First-principles data

Formula & Space group & System & Theory & Remark & Result \\
\hline
B6Sb & R-3m & - & GLLB-SC & - & electron effective mass 0.22 electron masses \\
TaWCN & R3m, no. 160 & - & MACE-MPA-0 (machine-learned potential) & without LO-TO splitting & highest zone-center phonon 496 cm⁻¹ \\
ReMnAl$_{2}$Si$_{2}$ & P-4m2, no. 115 & - & DFT-PBEsol & not the ground state & formation energy -0.25 eV per atom \\
PbO & - & nanosheet, in-plane uniaxial ε = -1.5%, ⊥ shortest lattice translation & PET-OMat-S (machine-learned potential) & - & energy relative to the unstrained cell 0.383 meV/atom; uniaxial stress, positive in tension -0.138 N/m \\
RuNbO4 & Cmmm & - & PET-OMat-S (machine-learned potential) & - & bulk modulus 215 GPa \\
InAlN$_{2}$ & P3m1, no. 156 & +0.5% (0001) biaxial strain & DFT-PBEsol & - & hole mass (harmonic mean over directions) 0.400 m_e; energy relative to the unstrained cell 0.622 meV/atom; mean in-plane stress, positive in tension 1.478 GPa \\
TaTiNb$_{2}$Cu$_{4}$ & P4mm, no. 99 & P = 4 GPa & vdW-DF2 & - & volume 15.6 Å³ per atom \\
WS$_{2}$ & - & nanosheet & PBE0@PBE & - & ionization energy 6.30 eV \\
Ta$_{2}$O$_{5}$ & Pmm2, no. 25 & -2% (001) biaxial strain & DFT-PBE & - & longest distance from Ta to its first shell of neighbours 2.304 Å; strain normal to the (001) plane 1.418 % \\
MgZnO$_{2}$ & P3m1, no. 156 & -0.75% (0001) biaxial strain & DFT-PBEsol & - & lattice constant a 3.243 Å; lattice constant c 5.173 Å; density 4.289 g/cm³; mean distance to the nearest neighbour 1.968 Å; shortest distance from O to its first shell of neighbours 1.958 Å; longest distance from O to its first shell of neighbours 1.985 Å \\
CdMnS$_{2}$ & Cm, no. 8 & -1.2% axial strain in the [100] direction & PET-OMat-S (machine-learned potential) & - & volume 24.0 Å³ per atom \\
In$_{3}$GaSe$_{3}$S & - & nanosheet, biaxial in-plane strain ε = +0.75% & DFT-r2SCAN & doubtful & hole mass (harmonic mean over directions) 4.018 m_e \\